DFT results

We ran HISS on a (110)-oriented RhCr surface (P4/mmm) (thickness t = 5.5 Å) and found that its net magnetization is 2.09 μB/atom.
We ran PBEsol on a (101)-oriented Co₂PdGe₂ surface (P4/mbm) (thickness t = 8.8 Å) and found that its net magnetization is 0.09 μB/atom.
When IrCo2Ga (F-43m) is calculated with PBEsol+SOC, the net magnetization is 0.85 μB/atom.
We ran TM on a (111)-oriented SnFe₃ surface (Pm3̄m) (thickness t = 4.3 Å) and found that its net magnetization is 1.87 μB/atom.
We ran r2SCAN on a (100)-oriented PtCo₂ surface (C2/m) (thickness t = 11.6 Å) and found that its net magnetization is 1.49 μB/atom.
When the (001) surface of NiV2O6 (C2/c) (10.6 Å film) is calculated with r2SCAN, the net magnetization is 0.22 μB/atom.
We ran r2SCAN on a (110) film of ErZn (about 7 Å thick, with La for the outermost Er) and found that its net magnetization is 0.53 μB/atom.
When a (110)-oriented B2 uranium antimonide surface (thickness t = 13.0 Å) is calculated with r2SCAN, the net magnetization is 1.55 μB/atom.